First-principles data

With DFT (r2SCAN), we obtain for an O atom (bonded to 2 In and 2 Ga; 3.98 Å from the defect) at interstitial H (charge -1; as a hydroxyl; nearest metals Ga at 2.4 Å, Zn at 2.6 Å, In at 2.8 Å, Ga at 3.1 Å and Zn at 3.3 Å) in amorphous form of InGaZnO₄ (remark: not checked against measurements; a learned potential made the glass; metals trap two of the electrons, and in HSE06 such forms are almost never as stable as charge +1; includes a lasting rearrangement of the glass; without the cell's charged background, about 0.2 eV higher per unit of positive charge; with the core hole its sign may differ) an initial-state oxygen 1s core-electron binding energy minus its mean value in the film without defects of 0.24 eV and an O 1s binding energy shift without final-state effects, relative to the same atom in the absence of the defect of -0.36 eV.
Calculations on an O atom (bonded to 3 In and 1 Zn; 3.29 Å from the defect) at an O vacancy (charge +2; the missing O was bonded to 4 In; nearest metals In at 2.1 Å, In at 2.2 Å, In at 2.3 Å, In at 2.3 Å and In at 3.4 Å) in amorphous In-Zn oxide (In:Zn = 5:1) with DFT (r2SCAN) (remark: not checked against measurements; a learned potential made the glass; includes a lasting rearrangement of the glass; without the cell's charged background, about 0.2 eV higher per unit of positive charge; with the core hole its sign may differ) yield an initial-state oxygen 1s core-electron binding energy minus its mean value in the film without defects of 0.00 eV and an O 1s binding energy shift without final-state effects, relative to the same atom in the absence of the defect of -0.31 eV.
With DFT (r2SCAN), we obtain for an O atom (neighbours In at 2.08 Å (which has 5 O), In at 2.15 Å (6 O), In at 2.15 Å (6 O); 3.3 Å from the defect) at an O vacancy holding one H (charge +1; as H on metal; the missing O was bonded to 3 In; nearest metals In at 2.3 Å, In at 2.7 Å, In at 2.8 Å, In at 2.8 Å and In at 3.6 Å) in amorphous form of In₂O₃ (remark: not checked against measurements; a learned potential made the glass; without the cell's charged background, about 0.2 eV higher per unit of positive charge; with the core hole its sign may differ) an initial-state oxygen 1s core-electron binding energy minus its mean value in the film without defects of -0.29 eV and an O 1s binding energy shift without final-state effects, relative to the same atom in the absence of the defect of 0.24 eV.
Calculations on an O atom (bonded to 1 In, 1 Ga and 1 Zn; 2.99 Å from the defect) at an O vacancy (charge 0; the missing O was bonded to 2 In, 1 Ga and 1 Zn; nearest metals In at 1.4 Å, Ga at 1.6 Å, In at 2.5 Å, Zn at 2.6 Å and Ga at 3.7 Å) in In-Ga-Zn oxide (amorphous, 1:3:2 metal atomic ratio) with DFT (r2SCAN) (remark: not checked against measurements; a learned potential made the glass; with the core hole its sign may differ) yield an initial-state oxygen 1s core-electron binding energy minus its mean value in the film without defects of -0.04 eV and an O 1s binding energy shift without final-state effects, relative to the same atom in the absence of the defect of 0.02 eV.
Calculations on an O atom (bonded to 2 In and 1 Ga; 2.87 Å from the defect) at an O vacancy holding two H (charge +2; as one H on metal and a hydroxyl; the missing O was bonded to 1 In, 1 Ga and 1 Zn; nearest metals Zn at 1.7 Å, Ga at 2.0 Å, In at 2.8 Å, Zn at 3.3 Å and Zn at 3.3 Å) in In-Ga-Zn oxide (amorphous, 5:1:6 metal atomic ratio) with DFT (r2SCAN) (remark: not checked against measurements; a learned potential made the glass; without the cell's charged background, about 0.2 eV higher per unit of positive charge; with the core hole its sign may differ) yield an initial-state oxygen 1s core-electron binding energy minus its mean value in the film without defects of 0.08 eV and an O 1s binding energy shift without final-state effects, relative to the same atom in the absence of the defect of 0.17 eV.